Compound & Space group & Theory & Remark & Highest Γ-point phonon frequency [cm^-1] \\
\hline
W$_{3}$MoSi$_{8}$ & P4/mmm, No. 123 & PET-OMAD-S (machine-learned potential) & without LO-TO splitting & 424 \\
W$_{3}$MoC$_{4}$ & Cmm2, No. 35 & DFT (PBEsol) & without LO-TO splitting & 694 \\